DFT results

With r2SCAN, we obtain for ordered Mo$_{0.5}$W$_{0.5}$Ge$_2$ (Cmmm, No. 65) a V/N of 15.0 Å³/atom.
With r2SCAN+SOC, we obtain for MoTaC$_2$ (P3m1, No. 156) a V/N of 12.6 Å³/atom.
With HSE06, we obtain for FeRu3 (C2/m) (remark: not the ground state) a V/N of 13.4 Å³/atom.
With PBEsol, we obtain for InFeB$_2$O$_6$ (R-3, No. 148) (+1% uniaxial deformation along [11-20]) (remark: not the ground state) a V/N of 9.7 Å³/atom.
Calculations on Y$_3$PdIn$_2$Al$_3$ (P-62m, No. 189) with optPBE-vdW yield a V/N of 22.3 Å³/atom.
Calculations on Pb$_2$TiNbO$_6$ (P4/mmm, No. 123) (biaxially strained by +2% in the (001) plane) with r2SCAN yield a V/N of 13.1 Å³/atom.
With PET-MAD-S 1.6 (machine-learned potential), we obtain for Cs2NaAt3 (P-3m1) (remark: doubtful: it relaxed to a cell whose proportions differ from the given one's by over 8%) a V/N of 53.7 Å³/atom.
Calculations on Ta$_2$Nb$_5$ (I4/mmm, No. 139) with PET-OMAD-S (machine-learned potential) yield a V/N of 17.6 Å³/atom.